Simulation summary

[r2SCAN with HSE06 band edges] ZnBa₂N₂ [I4/mmm, tetragonal], Al_Zn: trap level Et − Ev (1+/0) = 0.98 eV, trap depth Ec − Et (1+/0) = 0.29 eV
[CCSD(T) embedded in RPA+] bulk 2H-molybdenum disulfide, Ru interstitial migration, charge state 0 (remark: At the highest saddle the closed shell isn't the lowest electronic state; If the spin changes on the way, to 2 unpaired electrons, the barrier in r2SCAN could be as low as 0.87 eV; If the spin changes on the way, to 2 unpaired electrons, the barrier in HSE06 could be as low as 0.78 eV; The program warned of gap_may_close; The region's orbitals weren't clearly set apart from the rest in both structures, so the two regions may not be alike; The program warned of embedding_orbital_count_uncertain and gap_may_close; this method missed its lab check): barrier height for (0 0 1) in-plane migration = 1.23 eV
[DFT (r2SCAN)] BaIrGe3 [I4mm], (001) surface, ending in Ir over 2 Ge: WF = 5.08 eV
[hybrid DFT (HSE06)] Ga₂CuAgO₄(10-10) surface [P-6m2, hexagonal], outermost layer CuO₂, subsurface 2 Ga, from the bulk band edges: ionisation energy = 5.84 eV
[DFT (r2SCAN)] gadolinium aluminate perovskite(010) surface [Pnma, orthorhombic], outermost layer a half layer of GdO, subsurface O: magnetic moment within the atomic spheres of the uppermost Gd atoms = 6.77 μ_B
[hybrid DFT (HSE06)] Hf7ZrO16 [P-1], (001) surface, ending in 2 O over 2 Hf, 2 O, 2 O, 2 Hf, 2 O, 2 O and 2 Hf, from the bulk band edges: electron affinity (EA) = 2.03 eV
[DFT (r2SCAN)] Ge₃PO₄F₃(10-10) surface [R3, rhombohedral], outermost layer Ge (out of Ge₂O), subsurface F (out of GeF), O, a half layer of F and PO, from the bulk band edges: electron affinity (EA) = 2.68 eV
[hybrid DFT (HSE06)] orthorhombic silicon diselenide, Cr_Si: emission bandwidth at 300 K for electron capture by a center of charge 0 = 0.34 eV
[DFT (r2SCAN)] InNb2O6 [C2/m], (20-3) surface, ending in 2 O (out of InO4) over O and, on the other side, ending in InO2 (out of InO4) over O: surface energy averaged over both terminations = 0.30 J/m^2, azimuthally averaged mean surface stress (tensile > 0) = 1.8 N/m
[r2SCAN with HSE06 band edges] Hf₂Al₂Ca₂O₉ [Pbcn, orthorhombic], N_O, site 4c at 0 0.48 0.25: trap level Et − Ev (1+/0) = 1.55 eV, trap depth Ec − Et (1+/0) = 5.30 eV, trap level Et − Ev (0/1-) = 2.49 eV, trap depth Ec − Et (0/1-) = 4.35 eV
[DFT (r2SCAN)] CoPt [Pmma], (101) surface, ending in Co over Pt: change in distance of the outermost Co atoms from the slab midplane on relaxation = -0.26 Å
[r2SCAN with HSE06 band edges] Sr2ZrO4 [Pbam], Cl on O's site, site 4g at 0.21 0.05 0 (remark: further charges may be stable): number of unpaired electrons in the +1 charge state = 0.00, number of unpaired electrons in the 0 charge state = 1
[hybrid DFT (HSE06)] monoclinic HfO2 [P21/c], La on Hf's site next to Sr on Hf's site (remark: the host may rearrange around La_Hf–Sr_Hf(-1)): metastable trap level Et − Ev (1-/2-) = 1.88 eV, metastable trap depth Ec − Et (1-/2-) = 3.81 eV
[r2SCAN+U] CaV₁.₇₅Sc₀.₂₅O₄ [P2₁/c, monoclinic], configurationally random alloy: mixing enthalpy = 6.5 meV atom⁻¹, mixing enthalpy interaction parameter = 0.207 eV per shared site, mass density = 4.52 g cm⁻³, (V − V_Vegard)/V_Vegard = 0.0 %
[DFT (r2SCAN)] ScGdS₃(121) surface [Pnma, orthorhombic], outermost layer S, subsurface 2 S, S and S: magnetic moment within the atomic spheres of the uppermost Gd atoms = 6.97 μ_B
[r2SCAN+rVV10] copper(I) dicyanamide (CuC₂N₃) [Cmcm, orthorhombic], (110)-oriented surface, outermost layer N, subsurface 2 C: change in distance of the outermost N atoms from the slab midplane on relaxation = 0.05 Å